Simulation summary

With DFT (r2SCAN), we obtain for K3InV2O8 (No. 164) a formation energy per atom of -2.41 eV atom⁻¹.